DFT results

Q: What does DFT (r2SCAN) give for the (1 0 1) facet of tetragonal IrNiCu$_4$ [P4/mmm] (10.1 Å film)?
A: The work function Φ is 4.73 eV.

Q: What does hybrid DFT (HSE06) give for the (010) surface of CdZn4S3Te2 [Imm2] (8.1 Å film)?
A: The ionisation energy is 5.37 eV.

Q: What does HSEsol give for Ga substituting for V in HfVS4 [P-3m1] (1 in 6)?
A: The total spin magnetic moment of the cell is 4 μ_B and the highest spin moment of any atom is 1.152 μ_B.

Q: What does hybrid DFT (HSE06) give for triclinic Ga$_3$Al$_{10}$Zn$_2$P$_6$As$_9$ [P1] (close pair) (remark: doubtful: it includes the strain energy of another functional's geometry)?
A: The E$_{int}$ of the pair (< 0 for attraction) is -0.080 eV.

Task: estimate the PET-OMat-S (machine-learned potential) result for V$_\text{Ge}^{0}$ (next to 3 Si and 1 Sn) in monoclinic ordered Sn$_{0.2}$Ge$_{0.6}$Si$_{0.2}$ [Cm] (30-atom cell, from the pure elements).
Answer: defect formation enthalpy ΔH$_f$ 1.21 eV

Task: estimate the hybrid DFT (HSE06) result for Ti$_\text{Si}$ in chalcopyrite magnesium silicon diphosphide [I$\bar{4}$2d] (1 in 8).
Answer: a 5.709 Å, cell length c 10.32 Å, avg. dopant–NN distance (4 neighbors) 2.358 Å and change in cell volume per atom 1.418 %

Task: estimate the PBEsol+SOC result for the (100) surface of Fe3Ir [Pmmn] (4.0 Å film).
Answer: calculated bandgap energy 0.00 eV

Task: estimate the HISS result for the (11-20) surface of In4P2AsSb [P3m1] (8.6 Å film).
Answer: electron affinity χ 3.64 eV

Task: estimate the DFT (r2SCAN) result for triclinic Ba$_2$MgAl$_2$As$_4$ [P$\bar{1}$].
Answer: calculated largest spacing between adjacent energy levels near the Fermi level 0.647 eV and calculated gap between the highest occupied and lowest unoccupied levels 0.647 eV

Q: What does MACE-MPA-0 (machine-learned potential) give for a neutral Ir-on-Zn antisite in Fe2IrZn [Cmmm] (32-atom cell, from the pure elements)?
A: The defect formation enthalpy ΔH$_f$ is 0.13 eV.

Q: What does PET-OMat-S (machine-learned potential) give for Li substituting for Zn (site 2 of 3) in CdZnSSe [Pmm2] (1 in 6)?
A: The substitution energy is -0.03 eV.

Task: estimate the r²SCAN+rVV10 result for Cd substituting for Au in Ti2VAu [P4/mmm] (1 in 8).
Answer: electronic density of states near the Fermi level (within about 0.4 eV) 1.112 states/eV per atom

Task: estimate the DFT (r2SCAN) result for tetragonal YScAl$_2$ [P4/mmm].
Answer: bulk elastic modulus 72 GPa

Task: estimate the DFT (r2SCAN) result for Mg$_\text{Ag}$ (site 1 of 2) in monoclinic Pt$_5$Ag$_3$ [C2/m] (1 in 9).
Answer: a 12.25 Å, lattice parameter b 2.779 Å, cell length c 9.398 Å, avg. dopant–NN distance (12 neighbors) 2.818 Å and change in cell volume per atom -0.305 %

Task: estimate the DFT-PBEsol result for the (11-20) surface of BaNi3 [R-3m] (4.1 Å film).
Answer: work function Φ 3.59 eV

Q: What does rev-vdW-DF2 give for V$_\text{Sn}^{0}$ (6-fold site) in rhombohedral Pd$_2$AuSn$_4$ [R$\bar{3}$m] (28-atom cell, from the pure elements) (remark: doubtful: it includes the strain energy of another functional's geometry)?
A: The defect formation enthalpy ΔH$_f$ is 1.37 eV.

Q: What does SCAN give for Mn substituting for Ir in NaMgIrH6 [F-43m] (1 in 4) (remark: doubtful: it includes the strain energy of another functional's geometry)?
A: The substitution energy is 3.34 eV.

Q: What does DFT (r2SCAN) give for As substituting for Ge (next to 3 Ge and 1 Sn) in Sn7Ge4Si3 [Cm] (1 in 12)?
A: The a is 7.472 Å, the lattice parameter b is 4.314 Å, the cell length c is 24.75 Å, the avg. dopant–NN distance (4 neighbors) is 2.655 Å and the change in cell volume per atom is 0.468 %.

Task: estimate the optB86b-vdW result for the (010) surface of Mg6SSe5 [C2/m] (5.7 Å film).
Answer: ionisation energy 4.72 eV

Q: What does DFT (LDA) give for a neutral Nb vacancy in Ta2NbWS8 [P3m1] (48-atom cell, from the pure elements) (remark: doubtful: it includes the strain energy of another functional's geometry)?
A: The defect formation enthalpy ΔH$_f$ is 5.98 eV.

Task: estimate the DFT (r2SCAN) result for N$_\text{O}$ (1-fold site) in tetragonal PbVO$_3$ (8.33% N).
Answer: electronic density of states near the Fermi level (within about 0.4 eV) 0.105 states/eV per atom, spin polarization around the Fermi energy 74.06 %, total spin magnetic moment of the cell 3.001 μ_B and highest spin moment of any atom 1.005 μ_B

Task: estimate the hybrid DFT (HSE06) result for the (1 1 0) facet of orthorhombic Ag$_9$Cu [Pmmm] (6.9 Å film).
Answer: calculated bandgap energy 0.00 eV

Task: estimate the DFT-PBEsol result for Co$_\text{Ni}$ (site 2 of 3) in tetragonal Fe$_7$PtNi$_6$ [P4/mmm] (8.33% Co).
Answer: electronic density of states near the Fermi level (within about 0.4 eV) 0.884 states/eV per atom and spin polarization around the Fermi energy -31.08 %

Q: What does DFT-PBEsol give for a (110) slab of RuNi$_2$Cu$_2$Al$_5$ (about 8 Å thick (on the ordered crystal's own axes))?
A: The electronic density of states near the Fermi level (within about 0.2 eV) is 0.427 states/eV per atom.

Task: estimate the DFT (r2SCAN) result for Ba substituting for Sr (14-fold site) in Sr3Ag2 [R-3] (5.56% Ba).
Answer: a 9.994 Å, cell length c 18.70 Å, avg. dopant–NN distance (14 neighbors) 3.747 Å and change in cell volume per atom 0.395 %

Task: estimate the DFT (r2SCAN) result for Ge$_\text{Si}$ (site 1 of 2) in orthorhombic Nb$_2$IrPdSi$_2$ [Pmc2$_1$] (1 in 8).
Answer: electronic density of states near the Fermi level (within about 0.4 eV) 0.471 states/eV per atom

Q: What does BEEF-vdW give for the (1 0 0) facet of orthorhombic MoMn$_2$B$_4$ [Immm] (4.5 Å film)?
A: The calculated bandgap energy is 0.00 eV.

Q: What does PBEsol+SOC give for the (001) surface of UTcC2 [Pnma] (5.5 Å film)?
A: The work function Φ is 4.81 eV.

Q: What does hybrid DFT (HSE06) give for V substituting for Ti in Hf2ZrTiO8 [P-42m] (1 in 4)?
A: The substitution energy is 2.00 eV.

Q: What does hybrid DFT (HSE06) give for Sn$_\text{Ge}$ in hexagonal Zr$_3$Nb$_2$Ge$_3$ [P6$_3$/mcm] (1 in 12)?
A: The substitution energy is 1.07 eV.

Task: estimate the DFT-PBEsol result for the (0 1 0) facet of orthorhombic In$_2$AlSb$_3$ [Imm2] (20.3 Å film).
Answer: electron affinity χ 3.95 eV

Q: What does DFT-PBEsol give for the (1 1 0) facet of tetragonal Ti$_2$TaRh$_3$ [P4/mmm] (6.2 Å film)?
A: The electronic density of states near the Fermi level (within about 0.2 eV) is 0.818 states/eV per atom.